| Compound | Case | Method | Remark | Result |
|---|---|---|---|---|
| (101) face of α-cristobalite (SiO2) bearing 4.9 silicon–hydrogen bonds per square nanometer | reaction Si-H* + MoOCl4 → Si-Cl* + MoHOCl3, simulation cell cross-section 1.63 nm² | r²SCAN+rVV10 | not checked against measurements | reaction energy with the products still adsorbed, referenced to the separated reactants -0.68 eV; ΔE_r for non-interacting reactants going to non-interacting products -0.34 eV; ΔE_des (gaseous product) 0.34 eV |
| dissociation of adsorbed CH3CH2OH into adsorbed CH3CH2O and H on Rh(111) | - | optB88-vdW//rev-vdW-DF2 | not checked against measurements | energy change of the surface reaction, each species adsorbed on its own -0.19 eV |
| Si(110) covered by a monolayer of hydrogen (one atom bound to each uppermost Si) | reaction Si-H* + SiCl4 → Si-Cl* + SiHCl3, simulation cell cross-section 1.25 nm² | ωB97M-V//r²SCAN+rVV10 with a CCSD(T) cluster correction | not checked against measurements | reaction energy with the products still adsorbed, referenced to the separated reactants -0.43 eV; ΔE_r for non-interacting reactants going to non-interacting products -0.08 eV; ΔE_des (gaseous product) 0.35 eV |
| otherwise H-covered (000-1) surface of 4H-SiC | reaction C2H4(g) → C2H4* (addition to dangling bonds; one C atom bonds to each site) at two neighbouring top atoms (bare C and bare C), periodic surface cell, 0.98 nm² | HSE06-D3(BJ)//r²SCAN+rVV10 | not checked against measurements | ΔE_rxn from the separated reactants to the product -3.90 eV |